AgNi2GaF8 (space group Cmmm), neutral F vacancy (3-fold site), 24-atom cell | PBEsol | net spin magnetisation per cell 7 Bohr magnetons | maximum atom-resolved spin moment 1.586 Bohr magnetons